First-principles data

[HSE06-D3(BJ)//r2SCAN+rVV10] clean GaAs (110) facet, neutral Al atom on Ga's site, 1.35 nm² cell (remark: r2SCAN+rVV10 missed its lab check): E(top layer) − E(layer 6) = 0.22 eV, E(layer 2) − E(layer 6) = -0.04 eV, subsurface segregation energy from layer 6 to layer 3, negative if favored = 0.00 eV, ΔE(6→4), negative when favorable = 0.00 eV
[rev-vdW-DF2//r2SCAN+rVV10] Cl-terminated Ge(110), neutral B atom on Ge's site, 1.36 nm² cell (remark: r2SCAN+rVV10 missed its lab check; includes the strain of a crowded layer): E(top layer) − E(layer 6) = -0.49 eV, E(layer 2) − E(layer 6) = -0.23 eV, subsurface segregation energy from layer 6 to layer 3, negative if favored = -0.09 eV, ΔE(6→4), negative when favorable = -0.06 eV, segregation energy from the sixth atomic layer to the top atomic layer, with that site's Cl gone to the gas as ½ Cl2 (negative if favourable) = 1.31 eV
[r2SCAN+rVV10] bare (10-10) face of GaN with −3.0% strain parallel to the surface, neutral O atom on N's site, 1.24 nm² cell (remark: this method missed its lab check; the reference has a trapped carrier, so it depends on that one's depth): E(top layer) − E(layer 6) = -1.91 eV, ΔE(6→4), negative when favorable = -0.22 eV
[rev-vdW-DF2//r2SCAN+rVV10] clean GaN(10-10), strained by +3.0% in its plane, neutral Mg atom on Ga's site, 1.40 nm² cell (remark: r2SCAN+rVV10 missed its lab check; a carrier lies partly on the slab's underside; its electronic state is in doubt; may include the trapping of the dopant's carrier): E(top layer) − E(layer 6) = -0.71 eV, E(layer 2) − E(layer 6) = 0.18 eV, subsurface segregation energy from layer 6 to layer 3, negative if favored = -0.35 eV, ΔE(6→4), negative when favorable = 0.04 eV
[rev-vdW-DF2//r2SCAN+rVV10] clean GaN(10-10), neutral Y atom on Ga's site, 1.32 nm² cell (remark: r2SCAN+rVV10 missed its lab check): E(top layer) − E(layer 6) = -1.51 eV, E(layer 2) − E(layer 6) = -0.25 eV, subsurface segregation energy from layer 6 to layer 3, negative if favored = -0.35 eV, ΔE(6→4), negative when favorable = -0.02 eV
[r2SCAN+rVV10] H-terminated Si(110), neutral S atom on Si's site, 1.25 nm² cell (remark: this method missed its lab check; includes a rearrangement of the surface): E(top layer) − E(layer 6) = -0.44 eV
[RPBE//r2SCAN+rVV10] H-terminated Si(110), neutral Sb atom on Si's site, 1.25 nm² cell (remark: r2SCAN+rVV10 missed its lab check): segregation energy from the sixth atomic layer to the top atomic layer (negative if favourable) = 0.48 eV, segregation energy from the sixth atomic layer to the second atomic layer (negative if favourable) = 0.08 eV, segregation energy from the sixth atomic layer to the third atomic layer (negative if favourable) = 0.02 eV, segregation energy from the sixth atomic layer to the fourth atomic layer (negative if favourable) = -0.01 eV, segregation energy from the sixth atomic layer to the top atomic layer, with that site's H gone to the gas as ½ H2 (negative if favourable) = -1.28 eV
[rev-vdW-DF2//r2SCAN+rVV10] clean GaAs (110) facet, neutral Sb atom on As's site, 1.35 nm² cell (remark: r2SCAN+rVV10 missed its lab check): E(top layer) − E(layer 6) = -0.39 eV, E(layer 2) − E(layer 6) = -0.08 eV, subsurface segregation energy from layer 6 to layer 3, negative if favored = -0.08 eV, ΔE(6→4), negative when favorable = -0.01 eV